formula; space group; system; method; remark; result
chalcopyrite CuAlTe2; -; temperature: 300, mass of: Cu, mass: 28.0; Boltzmann equation in r2SCAN, with Cu's mass set to 28; -; "mean lattice thermal conductivity at 300 K by the Boltzmann equation in r2SCAN, with one element's mass changed 25.28 W/(m K); lattice thermal conductivity in its best direction at 300 K by the Boltzmann equation in r2SCAN, with one element's mass changed 25.70 W/(m K); lattice thermal conductivity in its worst direction at 300 K by the Boltzmann equation in r2SCAN, with one element's mass changed 24.46 W/(m K); ratio of the best direction's lattice thermal conductivity to the worst's at 300 K by the Boltzmann equation in r2SCAN, with one element's mass changed 1.05; mean lattice thermal conductivity with one isotope of each element at 300 K by the Boltzmann equation in r2SCAN, with one element's mass changed 26.48 W/(m K); mean width of the phonons, as a share of their frequency, at 300 K by the Boltzmann equation in r2SCAN, with one element's mass changed 1.40 %"
cubic Zn4SeS3; P-43m; temperature: 300, mass of: S, mass: 79.0; Boltzmann equation in r2SCAN, with S's mass set to 79; -; "mean lattice thermal conductivity at 300 K by the Boltzmann equation in r2SCAN, with one element's mass changed 20.34 W/(m K); lattice thermal conductivity in its best direction at 300 K by the Boltzmann equation in r2SCAN, with one element's mass changed 20.34 W/(m K); lattice thermal conductivity in its worst direction at 300 K by the Boltzmann equation in r2SCAN, with one element's mass changed 20.34 W/(m K); ratio of the best direction's lattice thermal conductivity to the worst's at 300 K by the Boltzmann equation in r2SCAN, with one element's mass changed 1.00; mean lattice thermal conductivity with one isotope of each element at 300 K by the Boltzmann equation in r2SCAN, with one element's mass changed 21.45 W/(m K); mean width of the phonons, as a share of their frequency, at 300 K by the Boltzmann equation in r2SCAN, with one element's mass changed 0.77 %"
rhombohedral Ac2S3; R-3c; temperature: 300, mass of: Ac, mass: 114.8; Boltzmann equation in r2SCAN, with Ac's mass set to 114.8; -; "mean lattice thermal conductivity at 300 K by the Boltzmann equation in r2SCAN, with one element's mass changed 3.82 W/(m K); lattice thermal conductivity in its best direction at 300 K by the Boltzmann equation in r2SCAN, with one element's mass changed 3.97 W/(m K); lattice thermal conductivity in its worst direction at 300 K by the Boltzmann equation in r2SCAN, with one element's mass changed 3.52 W/(m K); ratio of the best direction's lattice thermal conductivity to the worst's at 300 K by the Boltzmann equation in r2SCAN, with one element's mass changed 1.13; mean lattice thermal conductivity with one isotope of each element at 300 K by the Boltzmann equation in r2SCAN, with one element's mass changed 3.83 W/(m K); mean width of the phonons, as a share of their frequency, at 300 K by the Boltzmann equation in r2SCAN, with one element's mass changed 1.80 %"
orthorhombic CdGaSbS; Pmn2_1; temperature: 300, mass of: S, mass: 101.3; Boltzmann equation in r2SCAN+rVV10, with S's mass set to 101.3; -; "mean lattice thermal conductivity at 300 K by the Boltzmann equation in r2SCAN, with one element's mass changed 7.00 W/(m K); lattice thermal conductivity in its best direction at 300 K by the Boltzmann equation in r2SCAN, with one element's mass changed 8.01 W/(m K); lattice thermal conductivity in its worst direction at 300 K by the Boltzmann equation in r2SCAN, with one element's mass changed 6.09 W/(m K); ratio of the best direction's lattice thermal conductivity to the worst's at 300 K by the Boltzmann equation in r2SCAN, with one element's mass changed 1.31; mean lattice thermal conductivity with one isotope of each element at 300 K by the Boltzmann equation in r2SCAN, with one element's mass changed 7.09 W/(m K); mean width of the phonons, as a share of their frequency, at 300 K by the Boltzmann equation in r2SCAN, with one element's mass changed 1.10 %"
BaY2O4; Pnma; temperature: 300, mass of: Ba, mass: 87.6; Boltzmann equation in r2SCAN, with Ba's mass set to 87.6; -; "mean lattice thermal conductivity at 300 K by the Boltzmann equation in r2SCAN, with one element's mass changed 5.98 W/(m K); lattice thermal conductivity in its best direction at 300 K by the Boltzmann equation in r2SCAN, with one element's mass changed 9.39 W/(m K); lattice thermal conductivity in its worst direction at 300 K by the Boltzmann equation in r2SCAN, with one element's mass changed 4.05 W/(m K); ratio of the best direction's lattice thermal conductivity to the worst's at 300 K by the Boltzmann equation in r2SCAN, with one element's mass changed 2.32; mean lattice thermal conductivity with one isotope of each element at 300 K by the Boltzmann equation in r2SCAN, with one element's mass changed 6.00 W/(m K); mean width of the phonons, as a share of their frequency, at 300 K by the Boltzmann equation in r2SCAN, with one element's mass changed 2.08 %"
LaPdBi; F-43m; temperature: 300, mass of: Pd, mass: 27.0; Boltzmann equation in r2SCAN, with Pd's mass set to 27; -; "mean lattice thermal conductivity at 300 K by the Boltzmann equation in r2SCAN, with one element's mass changed 4.67 W/(m K); lattice thermal conductivity in its best direction at 300 K by the Boltzmann equation in r2SCAN, with one element's mass changed 4.67 W/(m K); lattice thermal conductivity in its worst direction at 300 K by the Boltzmann equation in r2SCAN, with one element's mass changed 4.67 W/(m K); ratio of the best direction's lattice thermal conductivity to the worst's at 300 K by the Boltzmann equation in r2SCAN, with one element's mass changed 1.00; mean lattice thermal conductivity with one isotope of each element at 300 K by the Boltzmann equation in r2SCAN, with one element's mass changed 4.67 W/(m K); mean width of the phonons, as a share of their frequency, at 300 K by the Boltzmann equation in r2SCAN, with one element's mass changed 2.40 %"
tetragonal CuInSiTe4; I-4; temperature: 300, mass of: Te, mass: 32.1; Boltzmann equation in r2SCAN, with Te's mass set to 32.1; -; "mean lattice thermal conductivity at 300 K by the Boltzmann equation in r2SCAN, with one element's mass changed 5.71 W/(m K); lattice thermal conductivity in its best direction at 300 K by the Boltzmann equation in r2SCAN, with one element's mass changed 6.58 W/(m K); lattice thermal conductivity in its worst direction at 300 K by the Boltzmann equation in r2SCAN, with one element's mass changed 5.28 W/(m K); ratio of the best direction's lattice thermal conductivity to the worst's at 300 K by the Boltzmann equation in r2SCAN, with one element's mass changed 1.25; mean lattice thermal conductivity with one isotope of each element at 300 K by the Boltzmann equation in r2SCAN, with one element's mass changed 5.75 W/(m K); mean width of the phonons, as a share of their frequency, at 300 K by the Boltzmann equation in r2SCAN, with one element's mass changed 1.99 %"
orthorhombic CoPt3O6; Cmmm; temperature: 300, mass of: O, mass: 64.0; Boltzmann equation in r2SCAN, with O's mass set to 64; without scattering by spins; "mean lattice thermal conductivity at 300 K by the Boltzmann equation in r2SCAN, with one element's mass changed 16.75 W/(m K); lattice thermal conductivity in its best direction at 300 K by the Boltzmann equation in r2SCAN, with one element's mass changed 22.27 W/(m K); lattice thermal conductivity in its worst direction at 300 K by the Boltzmann equation in r2SCAN, with one element's mass changed 12.22 W/(m K); ratio of the best direction's lattice thermal conductivity to the worst's at 300 K by the Boltzmann equation in r2SCAN, with one element's mass changed 1.82; mean lattice thermal conductivity with one isotope of each element at 300 K by the Boltzmann equation in r2SCAN, with one element's mass changed 16.84 W/(m K); lattice thermal conductivity along a at 300 K by the Boltzmann equation in r2SCAN, with one element's mass changed 15.74 W/(m K)"
SrLaMgTaO6; Pc; temperature: 300, mass of: Sr, mass: 138.9; Boltzmann equation in r2SCAN, with Sr's mass set to 138.9; -; "mean lattice thermal conductivity at 300 K by the Boltzmann equation in r2SCAN, with one element's mass changed 3.55 W/(m K); lattice thermal conductivity in its best direction at 300 K by the Boltzmann equation in r2SCAN, with one element's mass changed 3.78 W/(m K); lattice thermal conductivity in its worst direction at 300 K by the Boltzmann equation in r2SCAN, with one element's mass changed 3.25 W/(m K); ratio of the best direction's lattice thermal conductivity to the worst's at 300 K by the Boltzmann equation in r2SCAN, with one element's mass changed 1.16; mean lattice thermal conductivity with one isotope of each element at 300 K by the Boltzmann equation in r2SCAN, with one element's mass changed 3.55 W/(m K); mean width of the phonons, as a share of their frequency, at 300 K by the Boltzmann equation in r2SCAN, with one element's mass changed 2.90 %"
chalcopyrite CuGaS2; -; temperature: 300, mass of: Cu, mass: 107.9; Boltzmann equation in r2SCAN, with Cu's mass set to 107.9; -; "mean lattice thermal conductivity at 300 K by the Boltzmann equation in r2SCAN, with one element's mass changed 6.83 W/(m K); lattice thermal conductivity in its best direction at 300 K by the Boltzmann equation in r2SCAN, with one element's mass changed 7.31 W/(m K); lattice thermal conductivity in its worst direction at 300 K by the Boltzmann equation in r2SCAN, with one element's mass changed 6.60 W/(m K); ratio of the best direction's lattice thermal conductivity to the worst's at 300 K by the Boltzmann equation in r2SCAN, with one element's mass changed 1.11; mean lattice thermal conductivity with one isotope of each element at 300 K by the Boltzmann equation in r2SCAN, with one element's mass changed 6.89 W/(m K); mean width of the phonons, as a share of their frequency, at 300 K by the Boltzmann equation in r2SCAN, with one element's mass changed 1.72 %"
monoclinic K2MnCr2S6; C2/m; temperature: 300, mass of: K, mass: 137.3; Boltzmann equation in r2SCAN, with K's mass set to 137.3; without scattering by spins; "mean lattice thermal conductivity at 300 K by the Boltzmann equation in r2SCAN, with one element's mass changed 4.57 W/(m K); lattice thermal conductivity in its best direction at 300 K by the Boltzmann equation in r2SCAN, with one element's mass changed 6.50 W/(m K); lattice thermal conductivity in its worst direction at 300 K by the Boltzmann equation in r2SCAN, with one element's mass changed 1.35 W/(m K); ratio of the best direction's lattice thermal conductivity to the worst's at 300 K by the Boltzmann equation in r2SCAN, with one element's mass changed 4.82; mean lattice thermal conductivity with one isotope of each element at 300 K by the Boltzmann equation in r2SCAN, with one element's mass changed 4.63 W/(m K); lattice thermal conductivity along a at 300 K by the Boltzmann equation in r2SCAN, with one element's mass changed 6.50 W/(m K)"
Ca3Se2S; Cc; temperature: 300, mass of: Ca, mass: 24.3; Boltzmann equation in r2SCAN+rVV10, with Ca's mass set to 24.3; -; "mean lattice thermal conductivity at 300 K by the Boltzmann equation in r2SCAN, with one element's mass changed 3.02 W/(m K); lattice thermal conductivity in its best direction at 300 K by the Boltzmann equation in r2SCAN, with one element's mass changed 3.21 W/(m K); lattice thermal conductivity in its worst direction at 300 K by the Boltzmann equation in r2SCAN, with one element's mass changed 2.74 W/(m K); ratio of the best direction's lattice thermal conductivity to the worst's at 300 K by the Boltzmann equation in r2SCAN, with one element's mass changed 1.17; mean lattice thermal conductivity with one isotope of each element at 300 K by the Boltzmann equation in r2SCAN, with one element's mass changed 3.06 W/(m K); mean width of the phonons, as a share of their frequency, at 300 K by the Boltzmann equation in r2SCAN, with one element's mass changed 1.61 %"
orthorhombic Ga2SiO5; Pnnm; temperature: 300, mass of: Ga, mass: 27.0; Boltzmann equation in r2SCAN, with Ga's mass set to 27; -; "mean lattice thermal conductivity at 300 K by the Boltzmann equation in r2SCAN, with one element's mass changed 6.38 W/(m K); lattice thermal conductivity in its best direction at 300 K by the Boltzmann equation in r2SCAN, with one element's mass changed 7.45 W/(m K); lattice thermal conductivity in its worst direction at 300 K by the Boltzmann equation in r2SCAN, with one element's mass changed 4.23 W/(m K); ratio of the best direction's lattice thermal conductivity to the worst's at 300 K by the Boltzmann equation in r2SCAN, with one element's mass changed 1.76; mean lattice thermal conductivity with one isotope of each element at 300 K by the Boltzmann equation in r2SCAN, with one element's mass changed 6.42 W/(m K); mean width of the phonons, as a share of their frequency, at 300 K by the Boltzmann equation in r2SCAN, with one element's mass changed 2.99 %"
monoclinic Mg2Sn2As3P; C2; temperature: 300, mass of: Mg, mass: 118.7; Boltzmann equation in r2SCAN, with Mg's mass set to 118.7; -; "mean lattice thermal conductivity at 300 K by the Boltzmann equation in r2SCAN, with one element's mass changed 12.93 W/(m K); lattice thermal conductivity in its best direction at 300 K by the Boltzmann equation in r2SCAN, with one element's mass changed 14.42 W/(m K); lattice thermal conductivity in its worst direction at 300 K by the Boltzmann equation in r2SCAN, with one element's mass changed 12.04 W/(m K); ratio of the best direction's lattice thermal conductivity to the worst's at 300 K by the Boltzmann equation in r2SCAN, with one element's mass changed 1.20; mean lattice thermal conductivity with one isotope of each element at 300 K by the Boltzmann equation in r2SCAN, with one element's mass changed 13.44 W/(m K); mean width of the phonons, as a share of their frequency, at 300 K by the Boltzmann equation in r2SCAN, with one element's mass changed 0.89 %"
monoclinic MgZn2Te3; Cc; temperature: 300, grain: 20, mass of: Mg, mass: 200.6; Boltzmann equation in r2SCAN+rVV10, with Mg's mass set to 200.6; -; "mean lattice thermal conductivity at 300 K by the Boltzmann equation in r2SCAN, with one element's mass changed 5.05 W/(m K); lattice thermal conductivity in its best direction at 300 K by the Boltzmann equation in r2SCAN, with one element's mass changed 5.46 W/(m K); lattice thermal conductivity in its worst direction at 300 K by the Boltzmann equation in r2SCAN, with one element's mass changed 4.64 W/(m K); ratio of the best direction's lattice thermal conductivity to the worst's at 300 K by the Boltzmann equation in r2SCAN, with one element's mass changed 1.18; mean lattice thermal conductivity with one isotope of each element at 300 K by the Boltzmann equation in r2SCAN, with one element's mass changed 5.21 W/(m K); mean width of the phonons, as a share of their frequency, at 300 K by the Boltzmann equation in r2SCAN, with one element's mass changed 1.15 %"
monoclinic LuSe2; C2/m; temperature: 300, mass of: Lu, mass: 45.0; Boltzmann equation in r2SCAN, with Lu's mass set to 45; -; "mean lattice thermal conductivity at 300 K by the Boltzmann equation in r2SCAN, with one element's mass changed 5.17 W/(m K); lattice thermal conductivity in its best direction at 300 K by the Boltzmann equation in r2SCAN, with one element's mass changed 7.04 W/(m K); lattice thermal conductivity in its worst direction at 300 K by the Boltzmann equation in r2SCAN, with one element's mass changed 2.05 W/(m K); ratio of the best direction's lattice thermal conductivity to the worst's at 300 K by the Boltzmann equation in r2SCAN, with one element's mass changed 3.43; mean lattice thermal conductivity with one isotope of each element at 300 K by the Boltzmann equation in r2SCAN, with one element's mass changed 5.26 W/(m K); mean width of the phonons, as a share of their frequency, at 300 K by the Boltzmann equation in r2SCAN, with one element's mass changed 1.59 %"
MgHg2Se3; Imm2; temperature: 300, mass of: Se, mass: 32.1; Boltzmann equation in r2SCAN+rVV10, with Se's mass set to 32.1; -; "mean lattice thermal conductivity at 300 K by the Boltzmann equation in r2SCAN, with one element's mass changed 0.73 W/(m K); lattice thermal conductivity in its best direction at 300 K by the Boltzmann equation in r2SCAN, with one element's mass changed 1.32 W/(m K); lattice thermal conductivity in its worst direction at 300 K by the Boltzmann equation in r2SCAN, with one element's mass changed 0.37 W/(m K); ratio of the best direction's lattice thermal conductivity to the worst's at 300 K by the Boltzmann equation in r2SCAN, with one element's mass changed 3.53; mean lattice thermal conductivity with one isotope of each element at 300 K by the Boltzmann equation in r2SCAN, with one element's mass changed 0.74 W/(m K); mean width of the phonons, as a share of their frequency, at 300 K by the Boltzmann equation in r2SCAN, with one element's mass changed 7.94 %"
orthorhombic K2SiN2; Ibam; temperature: 300, mass of: K, mass: 7.0; Boltzmann equation in r2SCAN, with K's mass set to 7; -; "mean lattice thermal conductivity at 300 K by the Boltzmann equation in r2SCAN, with one element's mass changed 7.41 W/(m K); lattice thermal conductivity in its best direction at 300 K by the Boltzmann equation in r2SCAN, with one element's mass changed 17.23 W/(m K); lattice thermal conductivity in its worst direction at 300 K by the Boltzmann equation in r2SCAN, with one element's mass changed 2.48 W/(m K); ratio of the best direction's lattice thermal conductivity to the worst's at 300 K by the Boltzmann equation in r2SCAN, with one element's mass changed 6.94; mean lattice thermal conductivity with one isotope of each element at 300 K by the Boltzmann equation in r2SCAN, with one element's mass changed 7.44 W/(m K); mean width of the phonons, as a share of their frequency, at 300 K by the Boltzmann equation in r2SCAN, with one element's mass changed 3.17 %"
ilmenite-type ZnTiO3; R-3; temperature: 300, mass of: Zn, mass: 24.3; Boltzmann equation in r2SCAN, with Zn's mass set to 24.3; -; "mean lattice thermal conductivity at 300 K by the Boltzmann equation in r2SCAN, with one element's mass changed 7.36 W/(m K); lattice thermal conductivity in its best direction at 300 K by the Boltzmann equation in r2SCAN, with one element's mass changed 7.89 W/(m K); lattice thermal conductivity in its worst direction at 300 K by the Boltzmann equation in r2SCAN, with one element's mass changed 6.31 W/(m K); ratio of the best direction's lattice thermal conductivity to the worst's at 300 K by the Boltzmann equation in r2SCAN, with one element's mass changed 1.25; mean lattice thermal conductivity with one isotope of each element at 300 K by the Boltzmann equation in r2SCAN, with one element's mass changed 7.40 W/(m K); mean width of the phonons, as a share of their frequency, at 300 K by the Boltzmann equation in r2SCAN, with one element's mass changed 2.73 %"
ilmenite-type NaNbO3; R-3; temperature: 300, grain: 20, mass of: Nb, mass: 121.8; Boltzmann equation in r2SCAN+rVV10, with Nb's mass set to 121.8; -; "mean lattice thermal conductivity at 300 K by the Boltzmann equation in r2SCAN, with one element's mass changed 5.42 W/(m K); lattice thermal conductivity in its best direction at 300 K by the Boltzmann equation in r2SCAN, with one element's mass changed 6.50 W/(m K); lattice thermal conductivity in its worst direction at 300 K by the Boltzmann equation in r2SCAN, with one element's mass changed 3.28 W/(m K); ratio of the best direction's lattice thermal conductivity to the worst's at 300 K by the Boltzmann equation in r2SCAN, with one element's mass changed 1.98; mean lattice thermal conductivity with one isotope of each element at 300 K by the Boltzmann equation in r2SCAN, with one element's mass changed 5.42 W/(m K); mean width of the phonons, as a share of their frequency, at 300 K by the Boltzmann equation in r2SCAN, with one element's mass changed 2.38 %"
orthorhombic SrSc2S4; Pnma; temperature: 300, mass of: Sc, mass: 175.0; Boltzmann equation in r2SCAN, with Sc's mass set to 175; -; "mean lattice thermal conductivity at 300 K by the Boltzmann equation in r2SCAN, with one element's mass changed 3.19 W/(m K); lattice thermal conductivity in its best direction at 300 K by the Boltzmann equation in r2SCAN, with one element's mass changed 4.55 W/(m K); lattice thermal conductivity in its worst direction at 300 K by the Boltzmann equation in r2SCAN, with one element's mass changed 2.37 W/(m K); ratio of the best direction's lattice thermal conductivity to the worst's at 300 K by the Boltzmann equation in r2SCAN, with one element's mass changed 1.92; mean lattice thermal conductivity with one isotope of each element at 300 K by the Boltzmann equation in r2SCAN, with one element's mass changed 3.20 W/(m K); mean width of the phonons, as a share of their frequency, at 300 K by the Boltzmann equation in r2SCAN, with one element's mass changed 1.95 %"
hexagonal YInO3; P6_3cm; temperature: 300, mass of: In, mass: 183.8; Boltzmann equation in r2SCAN, with In's mass set to 183.8; -; "mean lattice thermal conductivity at 300 K by the Boltzmann equation in r2SCAN, with one element's mass changed 12.46 W/(m K); lattice thermal conductivity in its best direction at 300 K by the Boltzmann equation in r2SCAN, with one element's mass changed 12.60 W/(m K); lattice thermal conductivity in its worst direction at 300 K by the Boltzmann equation in r2SCAN, with one element's mass changed 12.18 W/(m K); ratio of the best direction's lattice thermal conductivity to the worst's at 300 K by the Boltzmann equation in r2SCAN, with one element's mass changed 1.03; mean lattice thermal conductivity with one isotope of each element at 300 K by the Boltzmann equation in r2SCAN, with one element's mass changed 12.57 W/(m K); mean width of the phonons, as a share of their frequency, at 300 K by the Boltzmann equation in r2SCAN, with one element's mass changed 1.85 %"
orthorhombic CsCeCuS3; Cmcm; temperature: 300, mass of: S, mass: 79.0; Boltzmann equation in r2SCAN+rVV10, with S's mass set to 79; -; "mean lattice thermal conductivity at 300 K by the Boltzmann equation in r2SCAN, with one element's mass changed 1.90 W/(m K); lattice thermal conductivity in its best direction at 300 K by the Boltzmann equation in r2SCAN, with one element's mass changed 2.84 W/(m K); lattice thermal conductivity in its worst direction at 300 K by the Boltzmann equation in r2SCAN, with one element's mass changed 0.85 W/(m K); ratio of the best direction's lattice thermal conductivity to the worst's at 300 K by the Boltzmann equation in r2SCAN, with one element's mass changed 3.34; mean lattice thermal conductivity with one isotope of each element at 300 K by the Boltzmann equation in r2SCAN, with one element's mass changed 1.91 W/(m K); mean width of the phonons, as a share of their frequency, at 300 K by the Boltzmann equation in r2SCAN, with one element's mass changed 1.89 %"
tetragonal MgHgTe2; I-42d; temperature: 300, mass of: Hg, mass: 63.5; Boltzmann equation in r2SCAN+rVV10, with Hg's mass set to 63.5; -; "mean lattice thermal conductivity at 300 K by the Boltzmann equation in r2SCAN, with one element's mass changed 1.39 W/(m K); lattice thermal conductivity in its best direction at 300 K by the Boltzmann equation in r2SCAN, with one element's mass changed 1.39 W/(m K); lattice thermal conductivity in its worst direction at 300 K by the Boltzmann equation in r2SCAN, with one element's mass changed 1.39 W/(m K); ratio of the best direction's lattice thermal conductivity to the worst's at 300 K by the Boltzmann equation in r2SCAN, with one element's mass changed 1.00; mean lattice thermal conductivity with one isotope of each element at 300 K by the Boltzmann equation in r2SCAN, with one element's mass changed 1.40 W/(m K); mean width of the phonons, as a share of their frequency, at 300 K by the Boltzmann equation in r2SCAN, with one element's mass changed 2.92 %"
orthorhombic Mg4Te3S; Pmm2; temperature: 300, mass of: Mg, mass: 112.4; Boltzmann equation in r2SCAN+rVV10, with Mg's mass set to 112.4; -; "mean lattice thermal conductivity at 300 K by the Boltzmann equation in r2SCAN, with one element's mass changed 5.64 W/(m K); lattice thermal conductivity in its best direction at 300 K by the Boltzmann equation in r2SCAN, with one element's mass changed 6.52 W/(m K); lattice thermal conductivity in its worst direction at 300 K by the Boltzmann equation in r2SCAN, with one element's mass changed 4.93 W/(m K); ratio of the best direction's lattice thermal conductivity to the worst's at 300 K by the Boltzmann equation in r2SCAN, with one element's mass changed 1.32; mean lattice thermal conductivity with one isotope of each element at 300 K by the Boltzmann equation in r2SCAN, with one element's mass changed 5.87 W/(m K); mean width of the phonons, as a share of their frequency, at 300 K by the Boltzmann equation in r2SCAN, with one element's mass changed 1.10 %"
CuAu-ordered CuInS2; P-4m2; temperature: 300, mass of: In, mass: 31.0; Boltzmann equation in r2SCAN, with In's mass set to 31; -; "mean lattice thermal conductivity at 300 K by the Boltzmann equation in r2SCAN, with one element's mass changed 6.97 W/(m K); lattice thermal conductivity in its best direction at 300 K by the Boltzmann equation in r2SCAN, with one element's mass changed 7.36 W/(m K); lattice thermal conductivity in its worst direction at 300 K by the Boltzmann equation in r2SCAN, with one element's mass changed 6.19 W/(m K); ratio of the best direction's lattice thermal conductivity to the worst's at 300 K by the Boltzmann equation in r2SCAN, with one element's mass changed 1.19; mean lattice thermal conductivity with one isotope of each element at 300 K by the Boltzmann equation in r2SCAN, with one element's mass changed 7.00 W/(m K); mean width of the phonons, as a share of their frequency, at 300 K by the Boltzmann equation in r2SCAN, with one element's mass changed 3.48 %"
monoclinic Mg2Cd2Te3Se; C2; temperature: 300, mass of: Cd, mass: 24.3; Boltzmann equation in r2SCAN+rVV10, with Cd's mass set to 24.3; -; "mean lattice thermal conductivity at 300 K by the Boltzmann equation in r2SCAN, with one element's mass changed 6.85 W/(m K); lattice thermal conductivity in its best direction at 300 K by the Boltzmann equation in r2SCAN, with one element's mass changed 7.12 W/(m K); lattice thermal conductivity in its worst direction at 300 K by the Boltzmann equation in r2SCAN, with one element's mass changed 6.43 W/(m K); ratio of the best direction's lattice thermal conductivity to the worst's at 300 K by the Boltzmann equation in r2SCAN, with one element's mass changed 1.11; mean lattice thermal conductivity with one isotope of each element at 300 K by the Boltzmann equation in r2SCAN, with one element's mass changed 7.01 W/(m K); mean width of the phonons, as a share of their frequency, at 300 K by the Boltzmann equation in r2SCAN, with one element's mass changed 1.38 %"
cubic Mg3ZnTe4; P-43m; temperature: 300, mass of: Mg, mass: 127.6; Boltzmann equation in r2SCAN, with Mg's mass set to 127.6; -; "mean lattice thermal conductivity at 300 K by the Boltzmann equation in r2SCAN, with one element's mass changed 6.75 W/(m K); lattice thermal conductivity in its best direction at 300 K by the Boltzmann equation in r2SCAN, with one element's mass changed 6.75 W/(m K); lattice thermal conductivity in its worst direction at 300 K by the Boltzmann equation in r2SCAN, with one element's mass changed 6.75 W/(m K); ratio of the best direction's lattice thermal conductivity to the worst's at 300 K by the Boltzmann equation in r2SCAN, with one element's mass changed 1.00; mean lattice thermal conductivity with one isotope of each element at 300 K by the Boltzmann equation in r2SCAN, with one element's mass changed 7.00 W/(m K); mean width of the phonons, as a share of their frequency, at 300 K by the Boltzmann equation in r2SCAN, with one element's mass changed 1.14 %"
monoclinic Cu2HgGeTe2S2; C2; temperature: 300, mass of: Hg, mass: 112.4; Boltzmann equation in r2SCAN, with Hg's mass set to 112.4; without scattering by electrons; "mean lattice thermal conductivity at 300 K by the Boltzmann equation in r2SCAN, with one element's mass changed 2.05 W/(m K); lattice thermal conductivity in its best direction at 300 K by the Boltzmann equation in r2SCAN, with one element's mass changed 2.26 W/(m K); lattice thermal conductivity in its worst direction at 300 K by the Boltzmann equation in r2SCAN, with one element's mass changed 1.79 W/(m K); ratio of the best direction's lattice thermal conductivity to the worst's at 300 K by the Boltzmann equation in r2SCAN, with one element's mass changed 1.26; mean lattice thermal conductivity with one isotope of each element at 300 K by the Boltzmann equation in r2SCAN, with one element's mass changed 2.06 W/(m K); lattice thermal conductivity along a at 300 K by the Boltzmann equation in r2SCAN, with one element's mass changed 2.00 W/(m K)"
MgHgSe2; I-42d; temperature: 300, grain: 20, mass of: Hg, mass: 65.4; Boltzmann equation in r2SCAN, with Hg's mass set to 65.4; -; "mean lattice thermal conductivity at 300 K by the Boltzmann equation in r2SCAN, with one element's mass changed 1.38 W/(m K); lattice thermal conductivity in its best direction at 300 K by the Boltzmann equation in r2SCAN, with one element's mass changed 1.49 W/(m K); lattice thermal conductivity in its worst direction at 300 K by the Boltzmann equation in r2SCAN, with one element's mass changed 1.33 W/(m K); ratio of the best direction's lattice thermal conductivity to the worst's at 300 K by the Boltzmann equation in r2SCAN, with one element's mass changed 1.12; mean lattice thermal conductivity with one isotope of each element at 300 K by the Boltzmann equation in r2SCAN, with one element's mass changed 1.40 W/(m K); mean width of the phonons, as a share of their frequency, at 300 K by the Boltzmann equation in r2SCAN, with one element's mass changed 3.59 %"
tetragonal Zn3BeTe4; I-42m; temperature: 300, mass of: Be, mass: 65.4; Boltzmann equation in r2SCAN, with Be's mass set to 65.4; -; "mean lattice thermal conductivity at 300 K by the Boltzmann equation in r2SCAN, with one element's mass changed 14.27 W/(m K); lattice thermal conductivity in its best direction at 300 K by the Boltzmann equation in r2SCAN, with one element's mass changed 14.52 W/(m K); lattice thermal conductivity in its worst direction at 300 K by the Boltzmann equation in r2SCAN, with one element's mass changed 13.77 W/(m K); ratio of the best direction's lattice thermal conductivity to the worst's at 300 K by the Boltzmann equation in r2SCAN, with one element's mass changed 1.05; mean lattice thermal conductivity with one isotope of each element at 300 K by the Boltzmann equation in r2SCAN, with one element's mass changed 14.82 W/(m K); mean width of the phonons, as a share of their frequency, at 300 K by the Boltzmann equation in r2SCAN, with one element's mass changed 0.69 %"
MgTe; F-43m; temperature: 300, mass of: Mg, mass: 40.0; Boltzmann equation in r2SCAN, with Mg's mass set to 40; -; "mean lattice thermal conductivity at 300 K by the Boltzmann equation in r2SCAN, with one element's mass changed 14.38 W/(m K); lattice thermal conductivity in its best direction at 300 K by the Boltzmann equation in r2SCAN, with one element's mass changed 14.38 W/(m K); lattice thermal conductivity in its worst direction at 300 K by the Boltzmann equation in r2SCAN, with one element's mass changed 14.38 W/(m K); ratio of the best direction's lattice thermal conductivity to the worst's at 300 K by the Boltzmann equation in r2SCAN, with one element's mass changed 1.00; mean lattice thermal conductivity with one isotope of each element at 300 K by the Boltzmann equation in r2SCAN, with one element's mass changed 15.23 W/(m K); mean width of the phonons, as a share of their frequency, at 300 K by the Boltzmann equation in r2SCAN, with one element's mass changed 0.74 %"